Simulation summary

PBEsol+DMFT predicts that PdFe6 (space group C2/m) has a max. long-lived d moment (PM state) of 2.266 μ_B and a largest instantaneous d-shell moment m_inst of 2.607 μ_B.